With r2SCAN+rVV10, we obtain for amorphous 44.9Al2O3·34.8HfO2·20.3MgO (remark: a learned potential made the glass) a cv (harmonic, 500 K) of 0.619 J g⁻¹ K⁻¹ and a cv (harmonic, 600 K) of 0.648 J g⁻¹ K⁻¹. Calculations on amorphous In19Ge13Se68 with r2SCAN+rVV10 (remark: a learned potential made the glass; this method failed its lab check; its conductivities tend to be low) yield a thermal conductivity (Allen-Feldman, 100 K) of 0.146 W/mK, a thermal conductivity (Allen-Feldman, 150 K) of 0.155 W/mK, a thermal conductivity (Allen-Feldman, 200 K) of 0.159 W/mK, a thermal conductivity (Allen-Feldman, 250 K) of 0.161 W/mK, a thermal conductivity (Allen-Feldman, 400 K) of 0.163 W/mK and a thermal conductivity (Allen-Feldman, 500 K) of 0.163 W/mK.